DFT results

PBEsol predicts that CuSScSe in Pmm2 has a lowest optical phonon at the zone centre (negative if imaginary) of 47.75 cm⁻¹, a mean electronic relative permittivity of 8.906 and a long-wavelength refractive index (mean over directions) of 2.984.

PET-MAD-S 1.6 (machine-learned potential) predicts that GaIn₃S₄ in Cmmm has a volume of 22 Å³ per atom.